Relaxed structures from a DFT study of C on N's site at the threading edge (a-type) dislocation in AlN (P63mc)

They can include metastable forms and reference structures, such as a clean host or a free molecule. Learned potentials proposed many of the starting structures, and made any amorphous part.

The defect in the dipole's cell (Al340CN339, charge +1, net moment 2 μB), relaxed in r2SCAN:
680
Lattice="26.4386 0 -0.0002 1.6211 26.9622 -0.0001 0 0 9.9566" pbc="T T T"
Al 20.987 19.096 0.04
Al 26.312 19.297 0
Al 23.995 21.858 0.004
N 8.991 9.061 1.819
N 22.214 16.21 1.846
N 19.976 22.019 1.799
N 18.901 0.195 1.899
N 22.171 0.155 1.9
N 25.467 0.248 1.9
N 2.355 0.416 1.897
N 15.586 0.367 1.895
N 5.679 0.588 1.898
N 12.265 0.567 1.897
N 8.973 0.663 1.899
N 20.556 2.823 1.894
N 23.792 2.829 1.895
N 0.625 2.927 1.896
N 17.31 2.907 1.896
N 3.942 3.095 1.897
N 14.011 3.081 1.896
N 7.304 3.301 1.9
N 10.656 3.299 1.899
N 19 5.523 1.892
N 22.179 5.479 1.89
N 25.368 5.517 1.892
N 2.155 5.638 1.896
N 15.794 5.646 1.896
N 5.45 5.854 1.904
N 12.513 5.864 1.904
N 8.986 6.247 1.93
N 20.659 8.19 1.883
N 23.724 8.179 1.883
N 17.618 8.296 1.883
N 26.779 8.268 1.883
N 3.341 8.454 1.879
N 14.635 8.483 1.879
N 6.218 8.742 1.855
N 11.765 8.759 1.855
N 22.198 10.879 1.876
N 25.185 10.928 1.876
N 19.22 10.967 1.878
N 1.694 11.112 1.877
N 16.287 11.166 1.879
N 4.598 11.365 1.871
N 13.383 11.392 1.871
N 7.493 11.618 1.856
N 10.488 11.626 1.856
N 20.731 13.617 1.872
N 23.682 13.579 1.869
N 26.602 13.765 1.875
N 17.833 13.856 1.881
N 3.067 14.018 1.877
N 14.915 14.061 1.876
N 5.994 14.234 1.87
N 8.99 14.312 1.867
N 11.985 14.25 1.87
N 25.093 16.389 1.868
N 19.376 16.543 1.884
N 1.535 16.676 1.882
N 16.449 16.736 1.88
N 4.477 16.877 1.878
N 13.499 16.904 1.877
N 7.476 16.982 1.875
N 10.498 16.991 1.875
N 23.581 18.97 1.853
N 21 19.262 1.94
N 26.353 19.318 1.882
N 18.068 19.391 1.875
N 2.87 19.51 1.882
N 5.905 19.628 1.882
N 15.091 19.551 1.881
N 8.978 19.677 1.881
N 12.05 19.651 1.881
N 24.029 21.788 1.934
N 27.367 22.041 1.896
N 16.899 22.129 1.886
N 4.168 22.207 1.893
N 7.37 22.307 1.89
N 10.55 22.329 1.888
N 13.723 22.268 1.887
N 22.141 24.424 1.911
N 25.492 24.518 1.908
N 18.776 24.62 1.895
N 2.398 24.711 1.899
N 15.46 24.826 1.894
N 5.697 24.874 1.895
N 12.199 24.949 1.894
N 8.957 24.965 1.894
Al 18.92 2.015 2.473
Al 22.174 1.972 2.474
Al 25.446 2.052 2.475
Al 2.316 2.21 2.476
Al 15.626 2.176 2.472
Al 5.652 2.392 2.475
Al 12.299 2.377 2.473
Al 8.978 2.479 2.474
Al 20.58 4.626 2.475
Al 23.781 4.63 2.476
Al 0.567 4.722 2.478
Al 17.371 4.711 2.476
Al 3.841 4.883 2.48
Al 14.113 4.878 2.477
Al 7.2 5.093 2.499
Al 10.758 5.095 2.497
Al 19.104 7.321 2.48
Al 22.188 7.275 2.479
Al 25.28 7.312 2.48
Al 1.911 7.429 2.482
Al 16.053 7.443 2.481
Al 4.911 7.62 2.484
Al 13.069 7.633 2.482
Al 7.739 7.927 2.489
Al 10.25 7.938 2.491
Al 20.685 9.979 2.48
Al 23.707 9.966 2.479
Al 17.693 10.091 2.48
Al 26.714 10.059 2.48
Al 3.231 10.25 2.478
Al 14.754 10.285 2.477
Al 6.13 10.518 2.473
Al 11.856 10.535 2.472
Al 8.992 10.76 2.47
Al 19.22 12.748 2.48
Al 22.198 12.652 2.479
Al 25.191 12.703 2.479
Al 1.689 12.902 2.477
Al 16.306 12.966 2.477
Al 4.596 13.152 2.475
Al 13.391 13.18 2.474
Al 7.51 13.368 2.476
Al 10.473 13.376 2.475
Al 23.7 15.33 2.48
Al 20.713 15.374 2.483
Al 26.615 15.542 2.479
Al 17.841 15.652 2.479
Al 3.07 15.809 2.478
Al 14.92 15.851 2.476
Al 6.005 16.006 2.477
Al 11.975 16.023 2.476
Al 8.989 16.081 2.476
Al 22.216 17.914 2.473
Al 25.067 18.143 2.481
Al 19.456 18.344 2.486
Al 1.461 18.467 2.481
Al 16.524 18.523 2.477
Al 4.424 18.66 2.478
Al 13.539 18.687 2.475
Al 7.455 18.762 2.475
Al 10.506 18.77 2.475
Al 22.703 20.481 2.496
Al 18.401 21.142 2.452
Al 25.845 21.052 2.471
Al 2.614 21.28 2.472
Al 15.26 21.332 2.465
Al 5.8 21.41 2.473
Al 12.115 21.435 2.471
Al 8.965 21.462 2.472
Al 23.856 23.616 2.479
Al 20.412 23.738 2.471
Al 27.225 23.825 2.475
Al 17.051 23.916 2.464
Al 4.09 23.993 2.474
Al 7.347 24.097 2.473
Al 10.571 24.12 2.472
Al 13.793 24.059 2.47
Al 22.155 26.277 2.471
Al 25.461 26.335 2.475
Al 18.826 26.441 2.465
Al 2.352 26.505 2.475
Al 15.503 26.627 2.47
Al 5.671 26.669 2.474
Al 8.958 26.766 2.473
Al 12.219 26.752 2.472
N 7.708 7.838 4.342
N 10.281 7.843 4.342
N 8.993 10.73 4.328
N 22.223 17.859 4.322
N 18.919 2.031 4.384
N 22.173 1.987 4.385
N 25.446 2.075 4.385
N 2.316 2.238 4.386
N 15.625 2.2 4.384
N 5.656 2.419 4.39
N 12.297 2.4 4.389
N 8.979 2.501 4.39
N 20.581 4.637 4.38
N 23.78 4.643 4.38
N 0.563 4.739 4.381
N 17.375 4.723 4.381
N 3.836 4.905 4.386
N 14.118 4.896 4.385
N 7.217 5.126 4.393
N 10.747 5.124 4.392
N 19.109 7.318 4.371
N 22.188 7.276 4.372
N 25.276 7.312 4.371
N 1.897 7.422 4.369
N 16.069 7.431 4.369
N 4.88 7.596 4.362
N 13.102 7.606 4.362
N 20.683 9.97 4.368
N 23.708 9.96 4.367
N 26.719 10.046 4.367
N 17.688 10.075 4.368
N 3.236 10.231 4.365
N 14.75 10.263 4.366
N 6.135 10.49 4.354
N 11.853 10.506 4.353
N 22.197 12.641 4.364
N 19.205 12.729 4.365
N 25.203 12.688 4.363
N 1.703 12.884 4.366
N 16.292 12.943 4.367
N 4.611 13.131 4.363
N 13.379 13.159 4.362
N 7.519 13.349 4.351
N 10.467 13.357 4.351
N 20.699 15.349 4.359
N 23.709 15.307 4.355
N 26.623 15.529 4.365
N 17.829 15.627 4.368
N 3.078 15.791 4.368
N 14.914 15.836 4.367
N 6.012 15.993 4.363
N 11.97 16.01 4.362
N 8.99 16.07 4.361
N 25.048 18.135 4.352
N 19.449 18.295 4.365
N 1.446 18.453 4.372
N 16.541 18.518 4.372
N 4.418 18.653 4.373
N 13.545 18.681 4.37
N 7.453 18.76 4.37
N 10.507 18.768 4.369
N 22.599 20.573 4.441
N 25.797 21.064 4.403
N 18.472 21.159 4.377
N 2.593 21.289 4.39
N 15.285 21.337 4.379
N 5.793 21.419 4.382
N 12.124 21.442 4.378
N 8.966 21.47 4.378
N 23.846 23.628 4.4
N 20.402 23.724 4.38
N 27.215 23.845 4.392
N 17.066 23.935 4.384
N 4.086 24.014 4.387
N 7.347 24.115 4.383
N 10.574 24.136 4.382
N 13.8 24.074 4.382
N 22.147 26.284 4.391
N 25.458 26.356 4.391
N 2.351 26.533 4.388
N 18.824 26.467 4.379
N 5.674 26.696 4.387
N 15.504 26.65 4.385
N 8.961 26.787 4.386
N 12.22 26.772 4.385
Al 5.438 5.864 4.939
Al 12.524 5.873 4.937
Al 8.985 6.305 4.86
Al 8.992 9.002 4.94
Al 18.898 0.234 4.962
Al 22.175 0.188 4.963
Al 25.475 0.282 4.964
Al 2.36 0.449 4.964
Al 15.573 0.411 4.962
Al 5.682 0.615 4.962
Al 12.258 0.594 4.96
Al 8.971 0.685 4.96
Al 20.558 2.847 4.962
Al 17.308 2.935 4.96
Al 23.795 2.854 4.962
Al 0.627 2.955 4.962
Al 3.942 3.123 4.96
Al 14.007 3.111 4.958
Al 7.304 3.33 4.953
Al 10.653 3.326 4.952
Al 19.004 5.535 4.96
Al 22.181 5.492 4.962
Al 25.366 5.53 4.961
Al 2.146 5.652 4.956
Al 15.803 5.657 4.955
Al 20.66 8.187 4.965
Al 23.724 8.177 4.965
Al 17.62 8.287 4.965
Al 26.778 8.262 4.965
Al 3.336 8.44 4.965
Al 14.64 8.465 4.963
Al 6.223 8.707 4.955
Al 11.761 8.722 4.954
Al 19.211 10.948 4.969
Al 22.198 10.865 4.969
Al 25.194 10.913 4.969
Al 1.706 11.092 4.966
Al 16.275 11.142 4.965
Al 4.612 11.34 4.963
Al 13.37 11.367 4.962
Al 7.505 11.588 4.96
Al 10.476 11.596 4.96
Al 20.72 13.588 4.973
Al 23.692 13.553 4.972
Al 26.618 13.743 4.969
Al 17.813 13.822 4.967
Al 3.086 13.994 4.966
Al 14.897 14.035 4.966
Al 6.01 14.212 4.964
Al 11.971 14.228 4.964
Al 8.99 14.295 4.962
Al 22.216 16.165 4.979
Al 25.1 16.365 4.974
Al 19.356 16.482 4.973
Al 1.548 16.652 4.97
Al 16.437 16.712 4.97
Al 4.488 16.859 4.969
Al 13.488 16.886 4.968
Al 7.48 16.971 4.966
Al 10.494 16.979 4.966
Al 23.543 18.935 4.976
Al 21.013 19.045 4.966
Al 26.332 19.293 4.983
Al 18.087 19.365 4.989
Al 2.86 19.497 4.976
Al 15.095 19.539 4.971
Al 5.902 19.625 4.97
Al 12.05 19.646 4.968
Al 8.977 19.676 4.967
Al 24.047 21.817 4.963
Al 16.894 22.148 4.975
Al 27.364 22.058 4.979
Al 4.167 22.222 4.97
Al 7.37 22.319 4.967
Al 10.55 22.339 4.965
Al 13.723 22.278 4.967
Al 22.155 24.469 4.972
Al 25.504 24.556 4.969
Al 2.403 24.742 4.968
Al 18.741 24.696 4.968
Al 5.701 24.899 4.966
Al 15.449 24.854 4.964
Al 8.958 24.984 4.963
Al 12.195 24.969 4.963
Al 19.954 22.076 5.076
N 6.218 8.743 6.834
N 11.765 8.76 6.833
N 8.991 9.061 6.797
N 4.597 11.365 6.849
N 13.383 11.393 6.849
N 7.492 11.618 6.834
N 10.487 11.626 6.834
N 20.732 13.617 6.85
N 23.682 13.581 6.847
N 5.994 14.234 6.849
N 8.989 14.312 6.846
N 11.985 14.251 6.848
N 22.216 16.218 6.835
N 23.55 19.029 6.84
N 20.987 19.181 6.821
N 18.899 0.202 6.877
N 22.169 0.159 6.878
N 25.466 0.248 6.877
N 2.354 0.415 6.876
N 15.586 0.372 6.875
N 5.679 0.588 6.876
N 12.266 0.566 6.876
N 8.973 0.662 6.877
N 20.556 2.825 6.873
N 23.792 2.83 6.873
N 0.624 2.927 6.874
N 17.309 2.909 6.873
N 3.941 3.094 6.875
N 14.011 3.082 6.875
N 7.304 3.301 6.878
N 10.656 3.299 6.878
N 19 5.524 6.87
N 22.18 5.48 6.869
N 25.368 5.517 6.87
N 2.155 5.638 6.875
N 15.794 5.647 6.874
N 5.45 5.854 6.882
N 12.512 5.865 6.882
N 8.986 6.247 6.909
N 20.659 8.191 6.862
N 23.724 8.18 6.861
N 17.618 8.296 6.862
N 26.779 8.268 6.861
N 3.341 8.455 6.857
N 14.635 8.483 6.857
N 22.199 10.88 6.855
N 25.185 10.929 6.855
N 19.22 10.967 6.856
N 1.693 11.114 6.856
N 16.287 11.165 6.857
N 26.599 13.771 6.855
N 17.831 13.853 6.858
N 3.066 14.019 6.855
N 14.915 14.061 6.855
N 25.085 16.407 6.851
N 19.37 16.531 6.861
N 1.533 16.679 6.859
N 16.45 16.738 6.858
N 4.476 16.877 6.856
N 13.5 16.905 6.855
N 7.476 16.982 6.854
N 10.498 16.991 6.853
N 26.341 19.322 6.862
N 18.081 19.395 6.862
N 2.863 19.508 6.862
N 5.903 19.628 6.861
N 15.096 19.552 6.859
N 8.978 19.677 6.859
N 12.052 19.651 6.859
N 23.97 21.799 6.885
N 20.182 21.928 6.868
N 27.346 22.036 6.885
N 16.936 22.124 6.871
N 4.163 22.205 6.873
N 7.369 22.306 6.868
N 10.553 22.328 6.867
N 13.734 22.266 6.869
N 22.141 24.441 6.886
N 25.487 24.516 6.884
N 18.776 24.633 6.874
N 2.395 24.709 6.878
N 15.464 24.824 6.873
N 5.696 24.873 6.874
N 12.201 24.948 6.872
N 8.958 24.964 6.873
Al 22.414 20.565 7.091
Al 8.992 10.76 7.449
Al 25.789 21.05 7.448
Al 18.494 21.15 7.448
Al 15.282 21.332 7.45
Al 20.417 23.701 7.446
Al 17.064 23.916 7.448
Al 13.797 24.058 7.45
Al 15.505 26.626 7.45
Al 18.919 2.018 7.452
Al 22.174 1.973 7.453
Al 25.446 2.052 7.454
Al 2.315 2.21 7.454
Al 15.626 2.177 7.452
Al 5.652 2.392 7.454
Al 12.299 2.376 7.452
Al 8.978 2.478 7.453
Al 20.58 4.627 7.454
Al 23.781 4.631 7.455
Al 0.567 4.722 7.456
Al 17.371 4.712 7.454
Al 3.841 4.883 7.458
Al 14.113 4.878 7.456
Al 7.2 5.093 7.478
Al 10.758 5.095 7.475
Al 19.104 7.322 7.458
Al 22.188 7.276 7.457
Al 25.28 7.312 7.458
Al 1.911 7.429 7.461
Al 16.053 7.443 7.459
Al 4.911 7.62 7.462
Al 13.069 7.633 7.461
Al 7.739 7.928 7.467
Al 10.25 7.938 7.469
Al 20.686 9.979 7.458
Al 23.707 9.967 7.458
Al 17.693 10.092 7.458
Al 26.714 10.059 7.458
Al 3.23 10.251 7.456
Al 14.754 10.284 7.455
Al 6.13 10.518 7.451
Al 11.856 10.535 7.45
Al 19.22 12.748 7.459
Al 22.199 12.653 7.458
Al 25.19 12.706 7.458
Al 1.687 12.905 7.456
Al 16.305 12.964 7.455
Al 4.596 13.152 7.453
Al 13.391 13.18 7.452
Al 7.51 13.368 7.454
Al 10.473 13.376 7.454
Al 23.699 15.333 7.46
Al 20.714 15.376 7.461
Al 17.839 15.648 7.459
Al 26.608 15.553 7.457
Al 3.067 15.81 7.456
Al 14.921 15.853 7.455
Al 6.004 16.007 7.456
Al 11.976 16.024 7.454
Al 8.989 16.081 7.454
Al 22.216 17.933 7.46
Al 25.032 18.174 7.458
Al 19.463 18.33 7.459
Al 1.448 18.469 7.461
Al 16.533 18.529 7.457
Al 4.419 18.66 7.456
Al 13.543 18.689 7.454
Al 7.454 18.762 7.454
Al 10.507 18.771 7.453
Al 2.601 21.279 7.451
Al 5.798 21.409 7.451
Al 12.121 21.435 7.45
Al 8.965 21.462 7.451
Al 23.84 23.617 7.451
Al 27.218 23.823 7.454
Al 4.088 23.991 7.453
Al 7.346 24.096 7.452
Al 10.572 24.12 7.451
Al 22.15 26.28 7.451
Al 25.458 26.335 7.452
Al 18.827 26.438 7.453
Al 2.35 26.503 7.453
Al 5.671 26.669 7.452
Al 8.958 26.765 7.451
Al 12.22 26.751 7.45
N 19.109 7.318 9.35
N 25.276 7.313 9.35
N 1.897 7.423 9.347
N 16.069 7.431 9.348
N 4.88 7.596 9.341
N 13.102 7.605 9.341
N 7.707 7.838 9.32
N 10.281 7.842 9.32
N 20.683 9.971 9.346
N 23.708 9.96 9.346
N 26.719 10.048 9.345
N 17.688 10.075 9.346
N 3.236 10.232 9.344
N 14.75 10.263 9.344
N 6.135 10.49 9.332
N 11.853 10.505 9.332
N 8.993 10.73 9.306
N 22.196 12.642 9.342
N 19.205 12.729 9.343
N 25.201 12.691 9.341
N 1.701 12.887 9.344
N 16.292 12.943 9.346
N 4.609 13.132 9.341
N 13.379 13.159 9.341
N 7.519 13.349 9.33
N 10.467 13.357 9.329
N 20.697 15.35 9.337
N 23.704 15.312 9.333
N 26.616 15.537 9.342
N 17.829 15.626 9.349
N 3.075 15.793 9.346
N 14.914 15.836 9.346
N 6.01 15.994 9.341
N 11.97 16.011 9.341
N 8.989 16.071 9.339
N 22.193 17.883 9.316
N 25.015 18.153 9.33
N 19.454 18.292 9.35
N 13.547 18.682 9.349
N 7.452 18.76 9.348
N 10.508 18.768 9.348
N 18.917 2.03 9.364
N 22.174 1.989 9.364
N 25.447 2.076 9.363
N 2.316 2.238 9.364
N 15.626 2.195 9.364
N 5.656 2.419 9.368
N 12.297 2.398 9.367
N 8.979 2.5 9.368
N 20.581 4.637 9.358
N 23.78 4.643 9.358
N 0.564 4.74 9.359
N 17.375 4.722 9.359
N 3.836 4.905 9.364
N 14.119 4.894 9.363
N 7.218 5.126 9.371
N 10.747 5.124 9.37
N 22.188 7.276 9.35
N 1.432 18.456 9.352
N 16.541 18.518 9.35
N 4.412 18.654 9.351
N 25.749 21.069 9.383
N 18.522 21.154 9.355
N 2.583 21.288 9.367
N 15.302 21.338 9.36
N 5.791 21.419 9.36
N 12.129 21.442 9.356
N 8.966 21.47 9.356
N 20.42 23.724 9.36
N 23.855 23.656 9.38
N 27.213 23.847 9.37
N 17.074 23.931 9.363
N 4.085 24.014 9.365
N 7.347 24.115 9.362
N 10.575 24.135 9.36
N 13.804 24.073 9.361
N 22.149 26.292 9.372
N 18.828 26.449 9.367
N 25.462 26.364 9.368
N 2.351 26.533 9.366
N 15.506 26.646 9.364
N 5.674 26.696 9.365
N 8.961 26.787 9.364
N 12.221 26.771 9.364
C 22.17 20.783 9.574
Al 8.985 6.305 9.838
Al 18.897 0.23 9.938
Al 22.176 0.189 9.94
Al 25.476 0.285 9.942
Al 2.36 0.449 9.942
Al 15.579 0.399 9.937
Al 5.682 0.615 9.94
Al 12.261 0.592 9.937
Al 8.972 0.684 9.938
Al 20.557 2.847 9.94
Al 17.308 2.933 9.938
Al 23.796 2.855 9.94
Al 0.628 2.956 9.94
Al 3.942 3.123 9.938
Al 14.008 3.108 9.935
Al 7.304 3.33 9.931
Al 10.654 3.326 9.93
Al 19.004 5.534 9.938
Al 22.181 5.492 9.94
Al 25.366 5.531 9.939
Al 2.147 5.652 9.935
Al 15.803 5.657 9.933
Al 5.438 5.864 9.918
Al 12.525 5.872 9.916
Al 20.66 8.187 9.944
Al 23.724 8.178 9.944
Al 17.62 8.286 9.943
Al 26.778 8.263 9.943
Al 3.336 8.44 9.943
Al 14.64 8.465 9.942
Al 6.223 8.708 9.933
Al 11.761 8.722 9.933
Al 8.992 9.002 9.919
Al 19.211 10.948 9.947
Al 22.198 10.866 9.947
Al 25.194 10.915 9.947
Al 1.705 11.094 9.944
Al 16.275 11.142 9.943
Al 4.612 11.341 9.941
Al 13.37 11.367 9.941
Al 7.505 11.588 9.938
Al 10.476 11.596 9.938
Al 26.616 13.747 9.946
Al 17.813 13.823 9.945
Al 3.085 13.995 9.944
Al 14.898 14.036 9.943
Al 6.009 14.212 9.943
Al 11.971 14.229 9.942
Al 8.99 14.295 9.94
Al 22.211 16.175 9.946
Al 25.091 16.374 9.948
Al 19.356 16.488 9.948
Al 1.544 16.654 9.949
Al 16.438 16.713 9.947
Al 4.486 16.859 9.947
Al 13.489 16.887 9.945
Al 7.479 16.971 9.944
Al 10.494 16.979 9.944
Al 18.093 19.377 9.945
Al 15.099 19.541 9.948
Al 5.9 19.625 9.948
Al 12.051 19.646 9.945
Al 8.977 19.676 9.945
Al 20.27 21.908 9.869
Al 16.945 22.137 9.935
Al 27.35 22.059 9.947
Al 4.163 22.221 9.947
Al 7.369 22.319 9.944
Al 10.552 22.338 9.943
Al 13.734 22.276 9.941
Al 22.147 24.471 9.937
Al 18.777 24.645 9.931
Al 25.506 24.565 9.945
Al 2.403 24.742 9.946
Al 15.458 24.847 9.939
Al 5.7 24.899 9.944
Al 8.959 24.984 9.942
Al 12.197 24.967 9.94
Al 20.72 13.59 9.951
Al 23.69 13.557 9.95
Al 23.504 18.96 9.954
Al 2.851 19.497 9.952
